DFT results

- polar orthorhombic ZrO₂ with Ce substituting for 6.25% of the cations, epitaxially strained to the (001) plane of the polar phase at +2% biaxial strain, in its own lowest-energy orientation, single Zr₃₀Ce₂O₆₄ SQS: r2SCAN+rVV10 mean Bader charge on Ce atoms 2.42 e, mean Bader charge on Zr atoms 2.69 e, mean Bader charge on O atoms -1.34 e